{"formula": "monoclinic C9H8N2O", "sg": "P21", "xc": "r2SCAN+rVV10", "electron band mass [m_0]": 5.70}
{"formula": "monoclinic Ce2TlNaTe4", "sg": "P2/m", "xc": "r2SCAN+rVV10", "calculated band gap E_g [eV]": 0.81}